{"compound": "trigonal Sr3Ag2H9", "space_group": "No. 164", "method": "PBEsol", "energy of formation [eV/atom]": -0.31}
{"compound": "V9O8F2", "space_group": "R-3m", "method": "r²SCAN+rVV10", "calculated least direct gap [eV]": 1.97}
{"compound": "CdNi2O3", "space_group": "P-3m1", "method": "HSE06", "band gap by HSE06 [eV]": 2.01}
{"compound": "tetragonal Ba2MgCd3Bi4", "space_group": "No. 115", "method": "PBE", "energy of formation [eV/atom]": -0.48}